DFT results

* TaNbNi (Cmmm): PBEsol longitudinal sound velocity v_l (polycrystalline) 4.963 km/s, transverse sound velocity v_t of the polycrystalline aggregate 2.377 km/s, θ_D^el 321.9 K
* SiC (carborundum) (P3m1), +1.5% biaxial strain in the (11-20) plane: r2SCAN+D3(BJ)-ATM calculated minimum direct band gap 3.186 eV; vs observed: unstrained SiC (cubic, F-43m): smallest direct gap 6.0 eV (300 K)
* Ag2VPO6 (C2/m): r2SCAN+D3(BJ)-ATM ε_∞ (isotropic average) 4.594, long-wavelength index of refraction (isotropic average) 2.143
* ferroelectric LiTaO3 (R3c), +4.5% biaxial strain in the (0001) plane: PBEsol strain energy per atom 26.61 meV/atom, mean biaxial stress (tension positive) 8.610 GPa
* ordered CdS0.5Te0.5 (R3m): PET-OMAD-S (machine-learned potential) cell volume per atom 29.2 Å³ per atom
* Al2Hf2O7 (C2/m): r2SCAN+D3(BJ)-ATM lowest q = 0 optical phonon frequency ν_opt (minus sign if imaginary) -87.94 1/cm, ε_∞ (isotropic average) 3.597, long-wavelength index of refraction (isotropic average) 1.897
* Ca2LaNbO6 (R3): CHGNet 0.3.0 (machine-learned potential) cell volume per atom 14.8 Å³ per atom
* InGeTe2 (R-3m), -0.5% uniaxial strain along [1-100]: PBEsol cell volume per atom 27.4 Å³ per atom
* Sr2CaSnO (P4/mmm): LDA cell volume per atom 23.9 Å³ per atom
* Ca2PdIn (P4/mmm): TPSS enthalpy of formation -0.51 eV per atom
* K2TlCl3 (Immm), +1.5% biaxial strain in the (100) plane: SevenNet-0 (machine-learned potential) (remark: without LO-TO splitting) highest phonon wavenumber at q = 0 (without LO–TO splitting) 129 1/cm
* InSbTe2 (C2/m): PBEsol cell volume per atom 30.7 Å³ per atom
* CsMgH2F (P4/mmm): HSE06 (remark: doubtful: it includes the strain energy of another functional's geometry) enthalpy of formation -1.22 eV per atom
* CdHg2Se3 (Cmc2_1): MACE-MPA-0+D3(BJ) (machine-learned potential) θ_D^el 131.8 K
* KRhTe2 (R-3m): PBEsol cell volume per atom 27.4 Å³ per atom
* rock-salt ZrN (Fm-3m), +1.2% uniaxial strain along [001]: PBEsol ρ(300 K) 11.7 μΩ-cm; vs observed: unstrained ZrN (Fm-3m): resistivity 20 μΩ cm (ceramic)